Calculated properties

bare Mo(110), gain peak (mostly the C-O stretch of CO bonded to W; the higher in wavenumber of 2 such) in the infrared difference spectrum (after less before, reacting groups only, field normal to the surface, 20 cm-1 line width) of the step W(CO)6 → W(CO)5* + CO*, 1.1 nm² cell; r2SCAN+rVV10 (remark: not checked against measurements; the product may have lower forms); infrared intensity gained (per cell, as that of one line of the same height): 680 km/mol
α-cristobalite SiO2(101) with 4.9 single silanols per nm², gain peak (mostly the bend of OH bonded to Hf and Si) in the infrared difference spectrum (after less before, reacting groups only, field normal to the surface, 20 cm-1 line width) of the step O-HfBr3* + H → O-HfBr2* + HBr (earlier: HfBr4 binds at O-H and loses Br as HBr), 1.6 nm² cell; r2SCAN+rVV10 (remark: not checked against measurements; the product may have lower forms); infrared intensity gained (per cell, as that of one line of the same height): 120 km/mol